Calculated properties

ωB97X-D3(BJ) gives gaseous SiBrI2 (name: bromodiiodosilyl radical) a Si–Br separation of 2.207 angstrom, a Si(center)–I(ligand) distance of 2.411 angstrom, a Br–Si–I angle of 109 ° and an I-Si-I bond angle of 111 °.